Relaxed structures from a DFT study of Hf on Si's site next to Hf on Si's site in SiO2 (P3221)

They can include metastable forms and reference structures, such as a clean host or a free molecule. Learned potentials proposed many of the starting structures, and made any amorphous part.

A periodic cell (Hf2O96Si46, charge +1, net moment 1 μB), relaxed in HSE06:
144
Lattice="-12.4556 4.3147 0 -2.4911 -12.9442 0 7.4733 4.3147 10.9336" pbc="T T T"
Si -6.141 -2.046 0.036
Si -1.165 -1.953 0.129
Si -8.632 2.317 0.066
O -12.18 -5.924 0.586
O -9.685 -2.155 0.627
O -4.72 -10.411 0.681
O -2.369 -6.196 0.702
O -7.323 -6.003 0.676
O -4.723 -1.76 0.734
O -7.223 2.56 0.817
O -12.228 2.685 0.865
O -4.878 -6.896 1.041
O -12.295 -2.504 0.964
O -2.181 -11.071 1.05
O -9.771 -6.796 1.081
O -4.709 1.824 1.135
O -7.171 -2.606 1.151
O -2.248 -2.508 1.187
O -9.738 1.88 1.153
Si -11.201 -6.484 1.745
Si -3.612 -10.9 1.753
Si -6.272 -6.573 1.772
Si -1.231 -6.586 1.772
Si -8.616 -2.395 1.82
Si -3.683 -2.236 1.869
Si -6.126 2.009 1.866
Si -11.135 2.128 1.914
O -1.502 0.581 2.321
O -6.831 -7.931 2.445
O -11.817 -7.836 2.352
O -6.574 0.572 2.445
O -1.621 -7.96 2.515
O -9.048 -3.703 2.643
O -4.223 -3.573 2.583
O 0.816 -3.576 2.556
O -1.047 -5.4 2.848
O -8.581 -1.113 2.798
O -3.469 -9.803 2.936
O -6.037 -5.47 2.916
O -11.041 -5.396 2.919
O -3.507 -1.06 2.959
O 1.508 -1.112 3.102
O -5.992 3.06 3.106
Si -7.559 -0.103 3.531
Si -2.437 0.01 3.503
Si -2.565 -8.657 3.631
Si -0.134 -4.32 3.627
Si -10.081 4.457 3.619
Si -7.563 -8.671 3.674
Si -10.073 -4.372 3.698
Si -5.126 -4.371 3.655
O -3.22 1.29 4.07
O -3.537 -7.552 4.285
O -8.355 1.072 4.287
O 1.403 1.2 4.346
O -6.135 -3.385 4.43
O -1.085 -3.251 4.379
O -11.008 -3.25 4.368
O -8.517 -7.64 4.462
O -4.151 -5.055 4.741
O 0.791 -5.053 4.726
O -6.699 -0.859 4.661
O -1.534 -0.663 4.656
O -3.993 3.68 4.725
O -8.983 3.969 4.698
O -1.634 -9.258 4.808
O -9.209 -5.129 4.825
Si -3.33 2.325 5.284
Si -3.674 -6.428 5.432
Si -1.146 -2.023 5.425
Si 1.277 -6.396 5.464
Si -6.263 -2.172 5.472
Si 1.387 2.331 5.495
Si -8.662 -6.455 5.551
Hf -8.327 2.433 5.618
O -1.93 2.648 6.018
O -4.831 -1.857 6.143
O 0.276 -1.815 6.147
O 2.848 2.556 6.14
O -2.269 -6.166 6.171
O -7.241 -6.133 6.232
O -9.759 -1.809 6.179
O -4.216 1.574 6.403
O -4.749 -6.911 6.532
O -6.455 2.738 6.496
O 0.221 -6.84 6.596
O -7.306 -2.543 6.644
O -2.255 -2.323 6.564
O 0.429 1.867 6.716
O -7.204 6.013 6.701
O 2.755 -2.381 6.838
Si -3.699 -2.154 7.234
Si -6.115 -6.558 7.302
Si -1.2 -6.579 7.304
Si -8.764 -2.378 7.311
Si 3.796 2.002 7.326
Si -1.045 2.16 7.279
Si 1.244 -2.224 7.37
O -6.973 0.431 7.821
O 3.191 -8.101 7.911
O 3.231 0.597 7.911
Hf -5.372 1.525 7.914
O 0.775 -3.621 8.005
O -1.629 0.804 7.957
O -1.64 -7.93 8.061
O -4.013 -3.469 8.091
O -4.096 5.066 8.107
O -3.704 -0.814 8.207
O -5.875 -5.342 8.334
O -1.1 -5.398 8.401
O -1.054 3.278 8.438
O 1.237 -1.054 8.486
O 3.883 3.076 8.531
O 3.72 -5.661 8.563
O -5.766 3.143 8.883
Si -2.622 0.108 8.998
Si 2.317 -8.691 9.141
Si 4.65 -4.465 9.082
Si -4.989 -4.253 9.116
Si -0.155 -4.314 9.12
Si 2.307 -0.013 9.101
Si -0.102 4.356 9.179
Si -4.917 4.44 9.338
O -3.692 1.291 9.555
O 1.414 -7.533 9.806
O 3.808 -3.296 9.787
O -5.977 -3.17 9.781
O -1.081 -3.177 9.798
O 1.48 1.16 9.815
O -1.02 5.469 9.888
O -5.903 5.516 9.972
O -6.666 -0.649 10.125
O 0.786 -5.01 10.228
O 3.264 -0.754 10.168
O -1.844 -0.673 10.152
O -4.092 -4.952 10.255
O 0.784 3.63 10.312
O 5.782 3.669 10.288
O -3.869 3.824 10.424
Si 1.317 -6.365 10.922
Si 3.696 -2.125 10.895
Si -6.127 -1.984 10.858
Si -1.252 -2.011 10.889
Si -3.659 2.31 10.919

A periodic cell (Hf2O96Si46), relaxed in HSE06:
144
Lattice="-12.4556 4.3147 0 -2.4911 -12.9442 0 7.4733 4.3147 10.9336" pbc="T T T"
Si -6.14 -2.07 0.013
Si -1.16 -1.94 0.111
Si -8.623 2.301 0.051
O -12.2 -5.855 0.575
O -4.686 -10.442 0.668
O -2.316 -6.192 0.655
O -7.291 -6.065 0.731
O -9.663 -2.024 0.716
O -4.726 -1.778 0.721
O -7.208 2.511 0.797
O 0.219 -1.585 0.86
O -12.247 -2.521 1.015
O -2.156 -11.136 1.138
O -9.784 -6.76 1.071
O -4.814 -6.824 1.088
O -7.162 -2.677 1.106
O -4.68 1.789 1.109
O -9.746 1.912 1.139
O -2.243 -2.485 1.176
Si -11.221 -6.449 1.712
Si -3.606 -10.894 1.79
Si -6.216 -6.559 1.83
Si -1.204 -6.58 1.754
Si -8.58 -2.435 1.825
Si -6.091 1.996 1.849
Si -3.68 -2.231 1.858
Si -11.143 2.156 1.897
O -11.904 -7.806 2.24
O -1.547 0.622 2.402
O -6.697 -7.931 2.53
O -1.642 -7.923 2.532
O 0.825 -3.556 2.532
O -6.517 0.565 2.465
O -9.064 -3.765 2.587
O -4.192 -3.574 2.582
O -1.053 -5.374 2.819
O -3.492 -9.749 2.932
O -11.064 -5.424 2.943
O -8.435 -1.24 2.883
O -3.533 -1.054 2.95
O -6.041 -5.415 2.954
O -5.944 3.101 3.028
O 1.474 -1.08 3.091
Si -7.54 -0.082 3.539
Si -10.176 4.563 3.537
Si -2.6 -8.6 3.644
Si -0.125 -4.31 3.594
Si -2.493 0.014 3.554
Si -7.528 -8.68 3.698
Si -10.076 -4.387 3.682
Si -5.128 -4.303 3.678
O -8.515 1.073 4.059
O -3.315 1.246 4.163
O 1.296 1.321 4.229
O -3.572 -7.484 4.286
O -10.996 -3.248 4.35
O -1.065 -3.237 4.342
O -8.488 -7.614 4.43
O -6.097 -3.234 4.4
O -9.087 4.165 4.638
O 0.793 -5.054 4.692
O -1.592 -0.682 4.693
O -1.685 -9.184 4.846
O -9.195 -5.116 4.812
O -4.187 -4.991 4.794
O -6.701 -0.701 4.778
O -4.021 3.648 4.796
Si 1.273 -6.393 5.443
Si -1.179 -2.052 5.43
Si -3.339 2.303 5.373
Hf -8.563 2.473 5.384
Si -8.659 -6.451 5.534
Si -3.698 -6.377 5.456
Si -6.245 -2.067 5.507
Si 1.349 2.372 5.461
O -1.878 2.629 5.98
O 2.83 2.558 6.08
O -6.801 2.728 6.069
O -7.248 -6.132 6.244
O -2.283 -6.14 6.187
O -9.773 -1.8 6.169
O -4.823 -1.786 6.205
O 0.225 -1.811 6.175
O -2.292 -2.46 6.518
O -4.757 -6.87 6.567
O 0.202 -6.832 6.567
O -7.312 -2.515 6.634
O -4.13 1.628 6.59
O 0.446 1.853 6.699
O -7.216 6.029 6.668
O 2.699 -2.427 6.785
Si -6.14 -6.569 7.331
Si -1.207 -6.581 7.305
Si -8.77 -2.353 7.303
Si -3.688 -2.202 7.267
Si 3.776 2.004 7.273
Si -1.038 2.119 7.269
Si 1.225 -2.243 7.369
Hf -5.827 1.877 7.459
O 3.2 -8.095 7.882
O -6.933 0.348 7.884
O 3.214 0.607 7.87
O -1.605 0.76 7.931
O -4.093 -3.56 8.023
O 0.743 -3.635 8.007
O -1.648 -7.939 8.051
O -4.1 5.029 8.094
O -3.541 -0.993 8.328
O -5.948 -5.384 8.41
O -1.091 -5.429 8.431
O -1.041 3.248 8.423
O 1.258 -1.08 8.494
O 3.869 3.09 8.474
O 3.677 -5.647 8.559
O -5.857 3.204 8.849
Si -2.574 0.087 9.032
Si 2.316 -8.693 9.098
Si 4.632 -4.474 9.115
Si -5.018 -4.281 9.127
Si -0.154 -4.33 9.143
Si 2.323 -0.017 9.074
Si -0.108 4.332 9.168
Si -4.926 4.408 9.336
O -3.547 1.221 9.683
O 1.423 -7.529 9.771
O 3.782 -3.274 9.777
O -5.965 -3.184 9.828
O -1.074 -3.208 9.843
O 1.495 1.162 9.774
O -1.032 5.441 9.881
O -5.864 5.532 9.975
O -4.065 -4.969 10.231
O 0.815 -5.015 10.236
O -6.811 -0.704 10.24
O 3.292 -0.728 10.152
O -1.687 -0.645 10.168
O 0.782 3.616 10.308
O 5.767 3.666 10.256
O -3.896 3.775 10.413
Si 1.348 -6.38 10.908
Si 3.726 -2.099 10.885
Si -6.152 -2.001 10.906
Si -1.215 -2.006 10.908
Si -3.618 2.271 10.931

A periodic cell (Hf2O96Si46, charge -1, net moment 1 μB), relaxed in HSE06:
144
Lattice="-12.4556 4.3147 0 -2.4911 -12.9442 0 7.4733 4.3147 10.9336" pbc="T T T"
Si -8.605 -6.376 0.027
Hf -13.593 -6.156 0.006
Si -6.188 -2.061 0.002
Si -11.221 -2.132 0.057
Si -8.662 2.154 0.091
O -2.286 -6.105 0.644
O -12.188 2.432 0.649
O -4.675 -10.349 0.701
O -7.175 -6.043 0.696
O -4.762 -1.893 0.73
O -7.184 2.352 0.703
O -9.808 -1.843 0.771
O -11.878 -5.691 0.895
O -4.73 -6.814 1.127
O -7.283 -2.518 1.092
O -2.245 -2.531 1.112
O -4.654 1.813 1.122
O -9.571 -6.903 1.202
O -12.293 -2.592 1.17
O -9.699 1.627 1.225
O -2.25 -11.083 1.491
Si -1.283 -6.6 1.81
Si -6.151 -6.543 1.837
Si -3.67 -2.315 1.841
Si -8.681 -2.249 1.845
Si -11.151 2.001 1.815
Si -6.092 2.004 1.816
Si -3.75 -10.84 1.943
Si -10.984 -6.519 1.903
O -11.688 -7.884 2.427
O -6.658 -7.909 2.523
O -1.852 -7.941 2.505
O 0.755 -3.638 2.546
O -1.879 0.733 2.501
O -4.11 -3.673 2.595
O -9.098 -3.604 2.607
O -6.53 0.644 2.559
O -1.126 -5.444 2.933
O 1.411 -1.088 2.861
O -8.527 -1.046 2.906
O -6.017 3.196 2.897
O -6.025 -5.404 2.974
O -3.587 -1.16 2.967
O -3.764 -9.696 3.095
O -10.74 -5.599 3.213
Si -10.125 4.365 3.54
Si -7.601 -8.633 3.616
Si -0.156 -4.371 3.649
Si -7.572 0.033 3.626
Si -2.723 -8.619 3.691
Si -5.093 -4.315 3.71
Si -2.674 -0.028 3.659
Si -9.925 -4.345 3.776
O -8.593 -7.554 4.289
O 1.397 1.128 4.292
O -8.482 1.188 4.284
O -3.596 -7.496 4.435
O -1.06 -3.272 4.403
O -6.019 -3.175 4.378
O -10.945 -3.304 4.458
O -3.597 1.022 4.456
O 0.811 -5.097 4.715
O -1.599 -0.7 4.657
O -4.173 3.597 4.725
O -9.194 3.685 4.668
O -1.718 -9.31 4.75
O -6.711 -0.67 4.778
O -4.233 -5.016 4.879
O -8.899 -4.948 4.868
Si -1.13 -2.03 5.429
Si 1.263 2.255 5.431
Si -8.647 2.36 5.381
Si -8.624 -6.43 5.45
Si 1.338 -6.401 5.5
Si -6.156 -1.998 5.481
Si -3.72 2.252 5.492
Si -3.713 -6.371 5.58
O -7.223 2.749 6.038
O -7.165 -6.406 6.1
O 0.306 -1.772 6.111
O -4.704 -1.638 6.085
O -2.257 -6.098 6.217
O -9.697 -1.763 6.182
O -2.308 2.513 6.223
O 2.672 2.513 6.169
O 2.785 -2.448 6.532
O 0.185 1.76 6.526
O -7.266 6.133 6.535
O 0.249 -6.831 6.612
O -7.195 -2.445 6.633
O -2.193 -2.371 6.576
O -4.819 1.845 6.597
O -4.71 -6.895 6.737
Si -3.661 -2.175 7.202
Si -6.283 2.126 7.195
Si -6.219 -6.832 7.333
Si -1.171 -6.549 7.319
Si -8.637 -2.215 7.333
Si 1.36 -2.221 7.25
Si -1.2 2.042 7.298
Si 3.779 2.086 7.263
O -4.177 -3.575 7.745
O -6.977 0.762 7.668
O 3.297 -7.925 7.946
O -4.196 4.675 7.919
O 0.87 -3.586 7.957
O -1.671 0.691 8.037
O 3.322 0.73 8.007
O -1.658 -7.894 8.053
O -1.009 -5.369 8.4
O 3.816 -5.353 8.438
O -3.566 -1.083 8.396
O 1.466 -1.071 8.377
O -0.991 3.194 8.402
O 3.923 3.253 8.366
O -6.357 -5.778 8.506
O -6.181 3.111 8.47
Si -7.747 0.198 8.976
Si 2.413 -8.631 9.088
Si -0.043 -4.285 9.094
Si -2.614 -0.022 9.14
Si 2.357 0.055 9.107
Si -5.164 4.183 9.119
Si -0.103 4.315 9.141
Hf -5.352 -4.215 9.155
O -6.817 -3.003 9.514
O 3.729 -3.006 9.644
O 1.512 -7.53 9.842
O -0.965 -3.193 9.826
O 1.374 1.152 9.759
O -6.055 5.351 9.782
O -3.56 1.064 9.852
O -1.102 5.342 9.859
O -6.669 -0.168 10.086
O 0.891 -5.003 10.192
O 5.811 3.554 10.182
O -1.681 -0.725 10.25
O 3.24 -0.564 10.308
O -4.263 3.535 10.286
O 0.852 3.649 10.263
O -4.183 -5.094 10.46
Si 1.386 -6.348 10.928
Si 3.738 -1.984 10.895
Si 6.297 2.2 10.896

A periodic cell (Hf2O96Si46, charge +1, net moment 1 μB), relaxed in DD-r2SCAN (41.7% exact exchange):
144
Lattice="-12.2604 4.2471 0 -2.4521 -12.7414 0 7.3562 4.2471 10.7833" pbc="T T T"
Si -6.037 -1.994 0.035
Si -1.14 -1.928 0.104
Si -8.492 2.304 0.066
O -11.949 -5.827 0.531
O -4.648 -10.225 0.646
O -2.282 -6.091 0.65
O -7.167 -5.951 0.639
O -9.477 -2.083 0.58
O -4.604 -1.733 0.681
O -7.078 2.534 0.779
O -11.992 2.622 0.789
O -2.14 -10.792 0.998
O -12.046 -2.456 0.993
O -4.746 -6.787 1.089
O -9.591 -6.689 1.127
O -7.014 -2.565 1.175
O -2.169 -2.49 1.192
O -9.543 1.837 1.176
O -4.619 1.768 1.152
Si -3.558 -10.713 1.712
Si -1.194 -6.498 1.747
Si -11.041 -6.405 1.725
Si -6.162 -6.507 1.764
Si -8.471 -2.39 1.795
Si -3.609 -2.223 1.832
Si -6.037 1.951 1.849
Si -10.957 2.069 1.879
O -11.675 -7.751 2.294
O -1.474 0.563 2.251
O -6.725 -7.864 2.401
O -1.611 -7.875 2.439
O -6.527 0.527 2.388
O -8.953 -3.713 2.539
O -4.178 -3.552 2.509
O 0.773 -3.557 2.488
O -8.478 -1.166 2.825
O -3.447 -9.666 2.923
O -5.984 -5.418 2.916
O -1.063 -5.352 2.854
O -10.936 -5.349 2.919
O -3.453 -1.065 2.925
O 1.435 -1.121 3.074
O -5.922 2.966 3.106
Si -2.409 0.028 3.436
Si -7.497 -0.1 3.498
Si -7.468 -8.551 3.639
Si -2.549 -8.512 3.576
Si -9.959 -4.31 3.638
Si -5.084 -4.294 3.6
Si -0.165 -4.247 3.586
Si -9.964 4.374 3.575
O -3.192 1.307 3.97
O -3.504 -7.383 4.179
O -8.304 1.085 4.191
O -6.079 -3.266 4.309
O -10.858 -3.15 4.263
O -1.103 -3.154 4.289
O 1.343 1.21 4.26
O -8.418 -7.494 4.366
O -1.523 -0.595 4.612
O -4.132 -4.926 4.72
O 0.749 -4.926 4.709
O -6.633 -0.776 4.661
O -3.961 3.637 4.715
O -8.886 3.913 4.666
O -1.632 -9.072 4.767
O -9.099 -5.015 4.783
Si -3.274 2.287 5.219
Si -3.613 -6.299 5.35
Si -1.121 -1.952 5.347
Si 1.264 -6.272 5.391
Si -6.169 -2.107 5.396
Si 1.366 2.316 5.416
Si -8.529 -6.337 5.469
Hf -8.193 2.387 5.568
O -1.866 2.597 5.914
O -2.192 -6.062 6.036
O -4.728 -1.816 6.024
O 0.31 -1.775 6.027
O 2.834 2.514 6.02
O -7.095 -6.033 6.102
O -9.568 -1.781 6.068
O -4.098 1.5 6.34
O -6.294 2.721 6.367
O -4.633 -6.809 6.471
O 0.255 -6.741 6.539
O -2.185 -2.254 6.513
O -7.156 -2.523 6.585
O -7.064 5.914 6.636
O 0.458 1.847 6.655
O 2.725 -2.375 6.804
Si -3.638 -2.126 7.135
Si -6.018 -6.486 7.193
Si -1.182 -6.508 7.193
Si -8.618 -2.368 7.212
Si 3.733 1.948 7.22
Si -1.021 2.101 7.183
Si 1.212 -2.214 7.273
O -6.974 0.47 7.609
O 3.113 -8.009 7.779
O 3.152 0.551 7.774
O -1.599 0.739 7.823
Hf -5.282 1.416 7.815
O -1.655 -7.862 7.895
O 0.692 -3.598 7.863
O -3.972 -3.45 7.943
O -4.07 4.931 7.937
O -3.688 -0.811 8.127
O -1.135 -5.372 8.321
O -5.814 -5.306 8.255
O 1.175 -1.071 8.399
O 3.782 2.997 8.431
O -1.079 3.182 8.36
O 3.654 -5.607 8.469
O -5.696 3.027 8.77
Si 4.54 -4.365 8.906
Si -2.582 0.098 8.887
Si 2.243 -8.562 9.013
Si -0.215 -4.26 8.997
Si -4.945 -4.188 8.986
Si 2.233 -0.016 8.974
Si -0.136 4.282 9.048
Si -4.88 4.341 9.179
O -3.622 1.285 9.424
O 1.354 -7.392 9.644
O 3.71 -3.234 9.648
O -5.917 -3.075 9.592
O -1.135 -3.123 9.647
O 1.418 1.172 9.647
O -1.026 5.427 9.712
O -5.853 5.435 9.774
O -6.493 -0.551 9.877
O 0.723 -4.905 10.118
O 3.18 -0.716 10.058
O -1.822 -0.649 10.053
O -4.066 -4.832 10.154
O 0.747 3.608 10.199
O 5.659 3.629 10.166
O -3.829 3.793 10.279
Si -6.014 -1.885 10.651
Si 1.276 -6.254 10.773
Si 3.648 -2.075 10.755
Si -1.234 -1.985 10.758
Si -3.575 2.301 10.768

A periodic cell (Hf2O96Si46), relaxed in DD-r2SCAN (41.7% exact exchange):
144
Lattice="-12.2604 4.2471 0 -2.4521 -12.7414 0 7.3562 4.2471 10.7833" pbc="T T T"
Si -6.041 -2.018 0.008
Si -8.481 2.289 0.044
Si -1.131 -1.87 0.12
O -11.984 -5.786 0.543
O -4.587 -10.277 0.629
O -2.256 -6.094 0.624
O -9.47 -2.005 0.63
O -7.147 -5.97 0.675
O -4.612 -1.753 0.666
O -7.057 2.476 0.749
O -12.003 2.707 0.833
O -12.021 -2.484 1.019
O -9.6 -6.663 1.093
O -4.712 -6.74 1.098
O -7.011 -2.626 1.13
O -4.574 1.75 1.133
O -2.099 -10.982 1.152
O -2.168 -2.446 1.195
O -9.554 1.877 1.153
Si -1.179 -6.505 1.729
Si -11.045 -6.381 1.694
Si -3.553 -10.751 1.765
Si -6.125 -6.491 1.794
Si -8.451 -2.419 1.784
Si -3.619 -2.224 1.827
Si -5.997 1.935 1.826
Si -10.953 2.107 1.881
O -11.727 -7.732 2.198
O -1.558 0.568 2.339
O -6.637 -7.857 2.449
O -6.456 0.51 2.394
O -1.634 -7.852 2.459
O -8.964 -3.747 2.5
O -4.156 -3.568 2.499
O 0.789 -3.534 2.463
O -1.055 -5.338 2.82
O -3.467 -9.638 2.922
O -10.932 -5.379 2.933
O -5.982 -5.382 2.94
O -8.37 -1.249 2.86
O -3.514 -1.083 2.943
O -5.888 3.001 3.03
O 1.443 -1.1 3.096
Si -0.149 -4.243 3.547
Si -7.474 -0.088 3.483
Si -2.494 0.007 3.506
Si -10.027 4.481 3.507
Si -7.442 -8.557 3.647
Si -2.583 -8.478 3.59
Si -9.953 -4.321 3.624
Si -5.083 -4.249 3.615
O -8.413 1.089 3.977
O -3.3 1.255 4.069
O -3.537 -7.343 4.194
O -10.854 -3.161 4.249
O -1.083 -3.149 4.244
O 1.262 1.32 4.162
O -8.389 -7.475 4.341
O -6.041 -3.163 4.293
O -8.945 4.131 4.614
O 0.76 -4.93 4.671
O -6.647 -0.674 4.731
O -1.599 -0.632 4.667
O -3.965 3.624 4.749
O -1.671 -9.013 4.8
O -9.074 -5.002 4.767
O -4.151 -4.887 4.752
Si -3.273 2.284 5.288
Hf -8.386 2.447 5.336
Si -3.631 -6.264 5.375
Si 1.264 -6.273 5.368
Si -6.15 -2.028 5.419
Si -1.15 -2.001 5.356
Si 1.34 2.352 5.392
Si -8.52 -6.333 5.454
O -1.805 2.581 5.858
O -9.573 -1.782 6.048
O 0.272 -1.791 6.048
O 2.817 2.533 5.983
O -6.622 2.656 6.009
O -7.097 -6.034 6.115
O -2.205 -6.039 6.058
O -4.71 -1.762 6.055
O -4.64 -6.772 6.508
O 0.243 -6.729 6.513
O -2.211 -2.422 6.474
O -4.004 1.595 6.516
O -7.155 -2.498 6.577
O 0.473 1.825 6.636
O -7.072 5.937 6.607
O 2.702 -2.414 6.731
Si -6.04 -6.497 7.223
Si -1.181 -6.5 7.199
Si -8.619 -2.342 7.203
Si -3.631 -2.187 7.153
Si 3.723 1.959 7.181
Si -1.016 2.064 7.162
Si 1.22 -2.24 7.261
Hf -5.681 1.804 7.414
O 3.143 0.568 7.74
O 3.13 -8 7.759
O -6.816 0.288 7.772
O -1.588 0.707 7.793
O -1.651 -7.859 7.895
O 0.704 -3.622 7.862
O -4.071 -3.542 7.867
O -4.077 4.896 7.931
O -3.532 -0.999 8.227
O -5.885 -5.354 8.334
O -1.108 -5.386 8.349
O -1.066 3.164 8.327
O 1.214 -1.101 8.393
O 3.787 3.011 8.396
O 3.598 -5.588 8.459
O -5.817 3.137 8.786
Si 2.251 -0.017 8.947
Si -2.57 0.089 8.894
Si 2.247 -8.549 8.983
Si 4.533 -4.408 8.995
Si -0.189 -4.263 9.015
Si -4.978 -4.217 8.995
Si -0.14 4.263 9.032
Si -4.888 4.351 9.204
O -3.544 1.245 9.487
O 1.358 -7.373 9.603
O 3.698 -3.188 9.602
O -5.918 -3.102 9.648
O 1.424 1.171 9.604
O -1.1 -3.119 9.661
O -1.042 5.397 9.702
O -5.786 5.513 9.795
O 0.764 -4.897 10.135
O -4.028 -4.844 10.12
O 3.204 -0.681 10.051
O -1.713 -0.598 10.062
O -6.745 -0.663 10.151
O 0.741 3.591 10.189
O 5.644 3.667 10.165
O -3.856 3.758 10.285
Si 3.668 -2.052 10.734
Si 1.322 -6.26 10.76
Si -6.064 -1.962 10.759
Si -1.203 -1.955 10.753
Si -3.559 2.259 10.759

A periodic cell (Hf2O96Si46, charge -1, net moment 1 μB), relaxed in DD-r2SCAN (41.7% exact exchange):
144
Lattice="-12.2604 4.2471 0 -2.4521 -12.7414 0 7.3562 4.2471 10.7833" pbc="T T T"
Si -5.975 -10.48 0.004
Si -8.465 -6.266 0.028
Hf -13.371 -6.026 0.018
Si -11.034 -2.083 0.044
Si -6.08 -2.003 0
Si -8.515 2.148 0.085
O -2.221 -5.991 0.605
O -7.03 2.339 0.648
O -11.951 2.38 0.602
O -4.552 -10.206 0.675
O -7.024 -5.959 0.654
O -9.608 -1.823 0.715
O -4.641 -1.848 0.675
O -11.646 -5.575 0.876
O -4.617 -6.715 1.142
O -7.118 -2.485 1.116
O -2.167 -2.507 1.125
O -4.543 1.78 1.145
O -9.388 -6.799 1.219
O -12.07 -2.544 1.172
O -9.498 1.588 1.233
O -2.165 -10.921 1.523
Si -6.047 -6.471 1.812
Si -1.26 -6.514 1.777
Si -8.534 -2.251 1.815
Si -3.602 -2.302 1.807
Si -10.958 1.936 1.785
Si -5.994 1.951 1.786
Si -3.67 -10.708 1.926
Si -10.804 -6.431 1.888
O -1.848 -7.859 2.423
O -11.536 -7.782 2.362
O -6.575 -7.837 2.45
O -1.842 0.662 2.443
O -4.083 -3.655 2.513
O -8.979 -3.613 2.518
O 0.731 -3.636 2.47
O -6.478 0.59 2.467
O 1.371 -1.116 2.85
O -1.136 -5.401 2.929
O -8.426 -1.091 2.912
O -5.953 3.099 2.899
O -5.962 -5.366 2.968
O -3.55 -1.185 2.954
O -3.727 -9.588 3.084
O -10.604 -5.549 3.216
Si -9.994 4.293 3.491
Si -7.512 -8.503 3.567
Si -2.703 -8.489 3.632
Si -0.183 -4.302 3.596
Si -7.486 0.02 3.571
Si -2.662 -0.032 3.61
Si -9.798 -4.279 3.72
Si -5.042 -4.254 3.654
O -8.482 -7.398 4.195
O 1.343 1.126 4.221
O -8.381 1.186 4.197
O -3.559 -7.348 4.336
O -10.796 -3.202 4.342
O -1.073 -3.168 4.282
O -5.951 -3.101 4.289
O -3.581 1.056 4.33
O -9.059 3.66 4.625
O -1.701 -9.133 4.706
O 0.764 -4.967 4.7
O -6.609 -0.621 4.732
O -1.629 -0.646 4.667
O -4.137 3.584 4.704
O -4.175 -4.903 4.83
O -8.786 -4.832 4.831
Si -8.502 2.337 5.304
Si -8.475 -6.308 5.371
Si 1.328 -6.277 5.421
Si -1.115 -1.986 5.361
Si -6.044 -1.946 5.402
Si -3.657 2.234 5.411
Si 1.26 2.239 5.36
Si -3.639 -6.253 5.497
O -7.069 2.696 5.923
O -7.004 -6.299 5.966
O 0.33 -1.752 5.997
O -4.582 -1.616 5.967
O 2.683 2.478 6.046
O -2.178 -6.003 6.099
O -9.501 -1.734 6.057
O -2.232 2.463 6.096
O -2.122 -2.384 6.525
O 2.774 -2.403 6.473
O 0.232 1.748 6.487
O -4.705 1.79 6.535
O -7.098 6.029 6.486
O 0.292 -6.738 6.551
O -7.037 -2.395 6.578
O -4.597 -6.792 6.664
Si -3.595 -2.184 7.103
Si -6.172 2.062 7.091
Si -6.11 -6.748 7.213
Si -1.137 -6.48 7.217
Si -8.491 -2.191 7.234
Si 1.342 -2.207 7.154
Si -1.175 1.987 7.201
Si 3.737 2.03 7.164
O -6.887 0.715 7.534
O -4.161 -3.565 7.605
O -9.03 -3.582 7.807
O 0.836 -3.57 7.822
O -4.153 4.568 7.767
O -1.657 -7.83 7.891
O -1.667 0.631 7.886
O 3.249 0.676 7.86
O -1.003 -5.344 8.33
O 3.715 -5.282 8.341
O -3.528 -1.125 8.312
O 1.404 -1.084 8.294
O -1.025 3.106 8.332
O 3.844 3.164 8.286
O -6.293 -5.724 8.391
O -6.101 3.022 8.371
Si -7.661 0.203 8.846
Si 2.36 -8.495 8.965
Si -0.064 -4.229 8.977
Hf -5.33 -4.147 9.037
Si -2.596 -0.034 9.012
Si 2.288 0.055 8.979
Si -5.102 4.114 8.982
Si -0.136 4.246 9.009
O -6.781 -2.946 9.417
O 3.639 -2.918 9.482
O 1.33 1.179 9.588
O -5.986 5.287 9.611
O 1.467 -7.378 9.677
O -0.983 -3.123 9.662
O -3.534 1.07 9.676
O -1.104 5.317 9.675
O -6.593 -0.121 9.959
O 0.868 -4.885 10.1
O -1.669 -0.683 10.141
O 5.709 3.527 10.075
O 3.157 -0.52 10.197
O -4.201 3.514 10.157
O 0.801 3.632 10.157
O -4.159 -4.972 10.362
Si 3.682 -1.93 10.744
Si 6.213 2.172 10.742
